First-principles data

Fe3Co2Ga3 [R3m], neutral Co vacancy (8-fold site), 48-atom cell, from the pure elements by PET-OMat-S (machine-learned potential) → E_form 0.95 eV
Ba2Rh [P42/mnm], neutral Ba interstitial, 24-atom cell, Ba-rich by HSE (remark: doubtful: it includes the strain energy of another functional's geometry) → E_form 0.82 eV
PdAg3 [P63/mmc], neutral Pd vacancy, 24-atom cell, Pd-rich by HSE (remark: doubtful: it includes the strain energy of another functional's geometry) → E_form 1.13 eV
SnGeSi2O8 [#3], neutral silicon vacancy (site 1 of 2), 24-atom host supercell, chemical potentials taken from the elemental phases by r²SCAN → E_form 14.25 eV
Hg2Cd5S6Se [#44], neutral cadmium antisite on the mercury site (next to 4 S), 28-atom host supercell, chemical potentials taken from the elemental phases by r²SCAN → E_form -1.19 eV
Cd2MgTe3 [#4], neutral tellurium vacancy (site 3 of 3), 24-atom host supercell, chemical potentials taken from the elemental phases by HSE (remark: doubtful: it includes the strain energy of another functional's geometry) → E_form 3.23 eV
CrNaK2H6 [#225], neutral hydrogen vacancy, 30-atom host supercell, chemical potentials taken from the elemental phases by HSE (remark: doubtful: it includes the strain energy of another functional's geometry) → E_form 0.85 eV
GaTaO4 [I41md], neutral Ta-on-Ga antisite, 48-atom cell, from the pure elements by HSE → E_form -1.31 eV